Computed values

Sc₂BiSbO₈(010) (Cmmm), t_film = 10.4 Å
functional: HSE06
E_vac − E_VBM: 8.4 eV

SrHN(110) (Cmcm), t_film = 12.0 Å
functional: TM
E_vac − E_VBM: 2.9 eV

RaAs₂O₆(101̄1) (P3̄1m), t_film = 13.9 Å
functional: PBEsol
E_vac − E_VBM: 6.6 eV

CaYO2Cl (C2/m), (010) surface, 3.9 Å film
functional: HSE06
E_vac − E_VBM: 6.5 eV

AlSiO₃(101̄0) (P3̄1m), t_film = 8.2 Å
functional: vdW-DF3-opt2
E_vac − E_VBM: 6.1 eV

Ca3Ga2O6 (I4/mmm), (101) surface, 7.4 Å film
functional: PBEsol
E_vac − E_VBM: 5.4 eV

InAl₃Sb₄(010) (Cm), t_film = 6.6 Å
functional: HSE06
E_vac − E_VBM: 5.2 eV

SnTeS₄ (P2/m), 2D sheet, 1L
functional: r2SCAN+D3(BJ)
E_vac − E_VBM: 6.1 eV

AuNbS3 (P21/m), sheet, 1 layer
functional: HSE06+D3
E_vac − E_VBM: 6.0 eV

SrCuBiSe₃(010) (P2₁/m), t_film = 6.1 Å
functional: HSE06
E_vac − E_VBM: 4.9 eV

MgY₂GeO₆(112̄0) (R3̄), t_film = 10.8 Å
functional: vdW-DF3-opt1
E_vac − E_VBM: 6.5 eV

Ba2MgSO6 (Fm-3m), (110) surface, 11.0 Å film
functional: HSE06@PBE
E_vac − E_VBM: 6.2 eV

Cs₃Au₂Br(101) (P4/mmm), t_film = 8.0 Å
functional: LDA
E_vac − E_VBM: 3.5 eV

Mg₂CdHgTe₄(112̄0) (P3m1), t_film = 6.9 Å
functional: HSE06
E_vac − E_VBM: 5.9 eV

Tl₄ZrTe₄(110) (C2/m), t_film = 16.2 Å
functional: LDA
E_vac − E_VBM: 4.7 eV

Ba₂AgSbO₆(100) (I4/m), t_film = 5.6 Å
functional: r2SCAN
E_vac − E_VBM: 5.5 eV

α-LiNbWO₆(100), t_film = 7.0 Å
functional: HSE06
E_vac − E_VBM: 8.9 eV

Hf₃Zr₂SSe₉ (Cm), 2D sheet, number of layers: 2
functional: optB88-vdW
E_vac − E_VBM: 5.9 eV

GeSc₂Te₄(100) (I4̄m2), t_film = 8.7 Å
functional: r2SCAN
E_vac − E_VBM: 4.9 eV

LiSn₃BiTe₅(112̄0) (R3m), t_film = 6.6 Å
functional: PBEsol
E_vac − E_VBM: 4.6 eV

Li2BaSiTe4 (I-42m), (100) surface, 3.7 Å film
functional: PBEsol
E_vac − E_VBM: 5.4 eV

MgVN2 (R-3m), (11-20) surface, 4.3 Å film
functional: r2SCAN
E_vac − E_VBM: 3.8 eV

MgZrN₂(100) (Pnma), t_film = 9.6 Å
functional: HSE06
E_vac − E_VBM: 4.7 eV

MoSTe (Pmmn), 2D sheet, 1L
functional: MS-PBEl
E_vac − E_VBM: 5.1 eV

Mg₂CdO₃(010) (Cc), t_film = 15.1 Å
functional: HSE06
E_vac − E_VBM: 6.3 eV

SrRhF₆(112̄0) (R3̄m), t_film = 10.8 Å
functional: r2SCAN+D3(BJ)
E_vac − E_VBM: 7.8 eV

SrLaAsS (R3m), (11-20) surface, 4.3 Å film
functional: HSE06
E_vac − E_VBM: 4.2 eV

Ca₂HfO₄(100) (Pbam), t_film = 14.2 Å
functional: PBEsol
E_vac − E_VBM: 5.7 eV

WMoAl2N4 (P3m1), (11-20) surface, 6.0 Å film
functional: r2SCAN
E_vac − E_VBM: 4.1 eV

CsNaPo(100) (P4/nmm), t_film = 5.4 Å
functional: HSE06
E_vac − E_VBM: 3.4 eV

Bi₂SSeI₂, Te at the I position (site 2 of 2) in a sheet, site fraction 1/12
functional: PBEsol
remark: doubtful
E_vac − E_VBM: 6.0 eV

Y₂CBr₂ (R3̄m), 2D sheet, number of layers: 2
functional: HSEsol+SOC
E_vac − E_VBM: 6.2 eV